DFT results

At the HSE level, H interstitial in amorphous Sn-Zn-O (Sn:Zn = 1:2) (sample #1 (154 atoms), Fermi level at the CBM, relative to ½H2) (remark: a learned potential made the glass; the activation energy is too high, to judge by measurements on In-Ga-Zn oxides) shows an E_f + E_m (lowest formation energy, long-range migration barrier), q = +1 of 0.09 eV. At the HISS level, hydrogen interstitial in low-density a-InGaZnO4 with a density of 5.53 g cm⁻³ (sample #4 (168 atoms), Fermi level at the CBM, relative to ½H2) (remark: a learned potential made the glass; the activation energy is too high, to judge by measurements; corrected for the glass's own relaxation) shows an E_f + E_m (lowest formation energy, long-range migration barrier), q = +1 of 0.86 eV.